{"formula": "BiTcNbLi", "sg": "F-43m", "case": "temperature: 300, bands: hse06, carriers: holes, doping: 19", "xc": "r²SCAN's bands fitted to HSE06's (with spin-orbit coupling)", "HSE06 band gap of the underlying bands, including spin–orbit coupling [eV]": 0.52}
{"formula": "Zr3Li2N4", "sg": "R-3m", "xc": "r²SCAN", "plasma energy (minimum over polarisation directions) [eV]": 0.78, "ratio of the second-largest to the largest principal plasma energy": 1, "solar absorption efficiency of a flat surface [%]": 40, "luminous transmittance in daylight (10 nm film) [%]": 78, "plasmonic quality factor −ε1/ε2 at 633 nm": 2.40, "power reflection coefficient at 633 nm [%]": 82}
{"formula": "BeIr4Si2", "sg": "Pnma", "xc": "GGA-PBEsol", "hardening of the highest Raman-active phonon for 1% linear compression [1/cm]": 25.5}
{"formula": "MoTeSe", "sg": "Pnma", "xc": "r²SCAN+rVV10", "atomic volume [Å³/atom]": 23.9}
{"formula": "InY3N4", "sg": "Pm-3m", "xc": "r²SCAN", "mass density [g/cm³]": 6.37, "energy of cohesion [eV/atom]": 5.66, "electronic density of states at the Fermi level N(EF) [per eV per atom]": 0.005}
{"formula": "PdMg2", "sg": "P6222", "xc": "r²SCAN", "atomic volume [Å³/atom]": 17.3}
{"formula": "Nb3MnBa4O12", "sg": "Im-3m", "case": "double counting: following, bands: r2scan, kelvin: 600", "xc": "r²SCAN+DMFT at 600 K", "resistivity change with the assumed scattering rate scaled by 0.1 [%]": 44, "DMFT-calculated S²/ρ in the PM phase at 600 K [μW/(cm K²)]": 0.3, "paramagnetic DMFT electronic thermal conductivity at 600 K [W/m·K]": 1.9}
{"formula": "LuB3O6", "sg": "Ibam", "xc": "r²SCAN", "remark": "without LO-TO splitting", "ω_max(Γ) [1/cm]": 1429}
{"formula": "SnPbGe2Te4", "sg": "Cm", "xc": "HSE", "calculated band-gap energy [eV]": 0.84}
{"formula": "Al3Ge2As3", "sg": "R3m", "case": "temperature: 300", "xc": "HSE", "κL,c (300 K, BTE, HSE06) [W/m·K]": 37.61}
{"formula": "Sn4Ti9O26", "sg": "C2/m", "xc": "B3LYP", "magnetic moment per atom [μB/atom]": 0.00}
{"formula": "Sc4LiB4O2N", "sg": "P-3m1", "xc": "GGA-PBEsol", "atomic volume [Å³/atom]": 10.1}